Computed values

| crystal | space group | system | method | remark | surface energy [J/m2] |
|---|---|---|---|---|---|
| (11-23) Mo3S3Br surface | R-3 | - | r²SCAN | - | 0.44 |
| Ru2RhGe3 | P212121 | (011) surface | r²SCAN | - | 1.43 |
| BiGa(BO3)2 | R-3 | (10-14) surface | r²SCAN | - | 0.55 |
| (01-1) ordered NiGe0.125Si0.875 surface | P-1 | no spin | r²SCAN | - | 1.84 |
| (10-10) Nb2Sr7O12 surface | R32 | - | r²SCAN | - | 1.02 |
| (100) Al3NiBeBO8 surface | Pmc21 | - | r2SCAN+U | may be polar | 2.24 |
| (102) TaMnMg4N6 surface | Fdd2 | - | r²SCAN | - | 1.31 |
| (110) K2SbOF5 surface | P4nc | - | r2SCAN+rVV10 | perhaps lowered by a distortion | 0.19 |
| (001) Ir2CsB2 surface | I4/mmm | - | r²SCAN | - | 0.30 |
| (0001) BeSrGeO4 surface | P63 | - | r²SCAN | may be polar | 1.38 |
| Li3FeN2 (lithium iron nitride) | Ibam | (121) surface plane | r²SCAN | - | 0.94 |
| (10-11) AuMnS2 surface | P63/mmc | - | r²SCAN | - | 0.47 |